Compound, Symmetry, Case, Method, Ionization potential (IP) [eV]
MgZn4Se5, I-4, "(100) surface, 4.5 Å film", HSE06, 6.54
AuSnInSe3, Cmcm, "(110) surface, 11.5 Å film", r2SCAN, 5.42